Q: What does RPBE//rev-vdW-DF2 give for the reaction RuCp(CO)* → Ru(Cp)* + CO* on Ru(10-11)?
A: The transition-state energy relative to the adsorbed reactant is 0.29 eV.

Q: What does optB88-vdW//rev-vdW-DF2 give for ring cleavage of surface-bound cyclo[CCH(O)CCHCHCH] to give the open-chain species CCHCHCHCCHO* on Mo(111) (remark: the same calculation in rev-vdW-DF2 missed its lab check)?
A: The transition-state energy relative to the adsorbed reactant is 0.86 eV.